Simulation summary

With r²SCAN+rVV10, we obtain for indium-doped wurtzite AlN (16.7% of cation sites) with dopants only in alternate basal planes (no applied stress, Al40In8N48 supercell, polarization reversed uniformly by way of the layered hexagonal phase) (remark: not checked against measurements) a switching barrier of 334.2 meV per formula unit, an energy of the reversed state relative to the start, with the dopants left in place of 0.1 meV per formula unit and a spontaneous polarization (half the charge switched along c) of 131.5 μC/cm².

Calculations on HfO2 (polar orthorhombic Pca2₁) doped with Mg on 3.12% of the cation sublattice and charge-balanced by vacancies on 1.56% of O sites ((111) film with ε_xx = ε_yy = +1% in the film plane, one Hf31MgO63 SQS supercell, homogeneous reversal, former spacer layers carrying the polarization afterwards and former polar layers acting as spacers) with r2SCAN (remark: not checked against measurements; another path to the same state is lower) yield a switching barrier of 55.8 meV per formula unit.

With LDA, we obtain for Pca2_1 Hf0.5Zr0.5O2:Sn with 6.25% Sn on the cation sublattice and 1.56% uncompensated O vacancies on the O sublattice (cell relaxed to zero stress, single Hf15Zr15Sn2O63 SQS, all units switched together through Pbcm, oxygen penetrating the cation planes) (remark: not checked against measurements) a switching barrier of 138.3 meV per formula unit, an energy of the reversed state relative to the start, with the dopants left in place of 1.5 meV per formula unit and a spontaneous polarization (half the charge switched along c) of 66.8 μC/cm².

With LDA, we obtain for the polar Pca2₁ phase of Hf0.5Zr0.5O2 with 6.25 cat.% Si (fully relaxed, one Hf15Zr15Si2O64 SQS, uniform switching through the tetragonal P4_2/nmc structure) (remark: not checked against measurements; the tetragonal structure is distorted) a switching barrier of 19.1 meV per formula unit, an energy of the reversed state relative to the start, with the dopants left in place of 4.2 meV per formula unit and a spontaneous polarization (half the charge switched along c) of 46.1 μC/cm².

With PBEsol, we obtain for Al0.67Sc0.33N (wurtzite), B content 16.7% of cation sites ((0001)-oriented film at -1% epitaxial strain, biaxial, one Al24Sc16B8N48 special quasirandom structure, uniform switching through the hexagonal layered (h-BN-type) phase) (remark: not checked against measurements) a switching barrier of 233.6 meV per formula unit and an energy of the reversed state relative to the start, with the dopants left in place of 30.3 meV per formula unit.

Calculations on GaN (wurtzite), Sc content 29.2% of cation sites (fully relaxed, one Ga34Sc14N48 SQS, lowest unconstrained polarization switching pathway found for 48 f.u.) with r²SCAN+rVV10 (remark: not checked against measurements) yield a switching barrier of 88.3 meV per formula unit.

Calculations on Pca2₁ ZrO2 with Ca on 3.12% and Ta on 6.25% of the cation sites (fully relaxed, one Zr29Ta2CaO64 SQS, uniform switching through the tetragonal P4_2/nmc structure) with HSE06 on r²SCAN+rVV10 geometries (remark: not checked against measurements) yield a switching barrier of 39.3 meV per formula unit.

With LDA, we obtain for Pca2_1 HfO2:(La,Y) with 6.25% La and 6.25% Y on the cation sublattice and 3.12% charge-compensating V_O on the O sublattice (fully relaxed, one Hf28La2Y2O62 SQS, uniform switching through the tetragonal P4_2/nmc structure) (remark: not checked against measurements; includes an atom's hop to another site; the tetragonal structure is distorted) a switching barrier of 16.9 meV per formula unit, an energy of the reversed state relative to the start, with the dopants left in place of -0.6 meV per formula unit and a spontaneous polarization (half the charge switched along c) of 38.0 μC/cm².

Calculations on the polar Pca2₁ phase of Hf0.5Zr0.5O2 with 6.25 cat.% Ti ((001) film, -2% biaxial strain, Hf15Zr15Ti2O64 SQS cell, homogeneous polarization switching via Pbcm with O crossing the cation planes) with PBEsol (remark: not checked against measurements) yield a switching barrier of 117.7 meV per formula unit, an energy of the reversed state relative to the start, with the dopants left in place of 0.3 meV per formula unit and a spontaneous polarization (half the charge switched along c) of 65.4 μC/cm².

With LDA, we obtain for Hf0.5Zr0.5O2 (polar orthorhombic Pca2₁) doped with Ca on 3.12% of the cation sublattice and charge-balanced by vacancies on 1.56% of O sites (Zr16Hf15CaO63 SQS (one configuration), (111) film strained biaxially by -2%, collective polarization reversal, o-t-o path) (remark: not checked against measurements; the tetragonal structure is distorted) a switching barrier of 44.5 meV per formula unit, an energy of the reversed state relative to the start, with the dopants left in place of 23.3 meV per formula unit and a spontaneous polarization (half the charge switched along c) of 54.1 μC/cm².

Calculations on wurtzite-type AlN with La substituting 8.33% of the cations in c-axis-oriented columns (no applied stress, Al44La4N48 supercell, polarization reversed uniformly by way of the layered hexagonal phase) with PBEsol (remark: not checked against measurements) yield a switching barrier of 260.1 meV per formula unit, an energy of the reversed state relative to the start, with the dopants left in place of 0.0 meV per formula unit and a spontaneous polarization (half the charge switched along c) of 128.9 μC/cm².

Calculations on cation-deficient wurtzite GaN with 6.25% of cation sites vacant to compensate Si on 18.8% of cation sites (fully relaxed, one Ga36Si9N48 SQS, lowest unconstrained polarization switching pathway found for 48 f.u.) with HSE06 on r²SCAN+rVV10 geometries (remark: not checked against measurements) yield a switching barrier of 90.2 meV per formula unit.

Calculations on GaN (wurtzite), Y content 8.33% of cation sites ((0001)-oriented film at 0% epitaxial strain, biaxial, one Ga44Y4N48 special quasirandom structure, uniform switching through the hexagonal layered (h-BN-type) phase) with HSE06 on r²SCAN+rVV10 geometries (remark: not checked against measurements) yield a switching barrier of 505.6 meV per formula unit.

Calculations on the polar Pca2₁ phase of ZrO2 with 25 cat.% Sn (fully relaxed, one Zr24Sn8O64 SQS, uniform switching through the tetragonal P4_2/nmc structure) with PBEsol (remark: not checked against measurements) yield a switching barrier of 31.6 meV per formula unit, an energy of the reversed state relative to the start, with the dopants left in place of -1.1 meV per formula unit and a spontaneous polarization (half the charge switched along c) of 41.1 μC/cm².

With r²SCAN+rVV10, we obtain for ZrO2 (polar orthorhombic Pca2₁) doped with Gd on 6.25% of the cation sublattice and charge-balanced by vacancies on 1.56% of O sites ((001) thin film, +3% epitaxial strain, one Zr30Gd2O63 SQS supercell, lowest unconstrained path found for ferroelectric switching of 32 f.u.) (remark: not checked against measurements; the path passes a structure below both polar states) a switching barrier of 4.1 meV per formula unit.

With r2SCAN, we obtain for magnesium-doped wurtzite ZnO (25% of cation sites) with dopants only in alternate basal planes (no applied stress, Zn36Mg12O48 supercell, polarization reversed uniformly by way of the layered hexagonal phase) (remark: not checked against measurements) a switching barrier of 74.4 meV per formula unit and an energy of the reversed state relative to the start, with the dopants left in place of 0.0 meV per formula unit.

With PBEsol, we obtain for AlN (wurtzite), Y content 16.7% of cation sites (cell relaxed to zero stress, single Al40Y8N48 SQS, all units switched together via the layered hexagonal phase) (remark: not checked against measurements) a switching barrier of 191.1 meV per formula unit and an energy of the reversed state relative to the start, with the dopants left in place of 4.4 meV per formula unit.

With PBEsol, we obtain for wurtzite Ga0.75Sc0.25N with Lu on 16.7% of the cation sites (stress-free, one quasi-random Ga28Sc12Lu8N48 cell, lowest unconstrained path found for polarization reversal in 48 formula units) (remark: not checked against measurements) a switching barrier of 62.3 meV per formula unit.

With HSE06 on r²SCAN+rVV10 geometries, we obtain for Hf0.5Zr0.5O2 (polar orthorhombic Pca2₁) doped with Mg on 6.25% of the cation sublattice and charge-balanced by vacancies on 3.12% of O sites (cell relaxed to zero stress, single Hf15Zr15Mg2O62 SQS, all units switched together through Pbcm, oxygen penetrating the cation planes) (remark: not checked against measurements) a switching barrier of 180.6 meV per formula unit.

With LDA, we obtain for wurtzite AlN with Mg on 4.17% of the cation sites and Hf on 4.17% of the cation sites (stress-free, one quasi-random Al44Mg2Hf2N48 cell, uniform polarization reversal through the layered hexagonal structure) (remark: not checked against measurements) a switching barrier of 156.6 meV per formula unit, an energy of the reversed state relative to the start, with the dopants left in place of 2.5 meV per formula unit and a spontaneous polarization (half the charge switched along c) of 131.3 μC/cm².

With LDA, we obtain for wurtzite GaN with Ca on 4.17% of the cation sites and Zr on 4.17% of the cation sites (stress-free, one quasi-random Ga44Ca2Zr2N48 cell, lowest unconstrained path found for polarization reversal in 48 formula units) (remark: not checked against measurements) a switching barrier of 107.7 meV per formula unit.

With r²SCAN+rVV10, we obtain for HfO2 in the polar orthorhombic Pca2_1 structure with Y replacing 6.25% of the cations and O vacancies on 1.56% (compensating) and 3.12% (uncompensated) of the O sites (cell relaxed to zero stress, single Hf30Y2O61 SQS, all units switched together through Pbcm, oxygen penetrating the cation planes) (remark: not checked against measurements; an electronic state is unsure) a switching barrier of 158.8 meV per formula unit, an energy of the reversed state relative to the start, with the dopants left in place of 19.8 meV per formula unit and a spontaneous polarization (half the charge switched along c) of 66.3 μC/cm².

Calculations on polar Pca2₁ Hf0.5Zr0.5O2 with cation-site Gd and anion-site F fractions of 6.25% and 3.12% respectively (cell relaxed to zero stress, single Hf15Zr15Gd2O62F2 SQS, all units switched together through Pbcm, oxygen penetrating the cation planes) with LDA (remark: not checked against measurements) yield a switching barrier of 138.4 meV per formula unit, an energy of the reversed state relative to the start, with the dopants left in place of 0.9 meV per formula unit and a spontaneous polarization (half the charge switched along c) of 64.8 μC/cm².

Calculations on cation-deficient wurtzite AlN with 2.08% of cation sites vacant to compensate Hf on 6.25% of cation sites (cell relaxed to zero stress, single Al44Hf3N48 SQS, all units switched together via the layered hexagonal phase) with HSE06 on r²SCAN+rVV10 geometries (remark: not checked against measurements) yield a switching barrier of 175.7 meV per formula unit.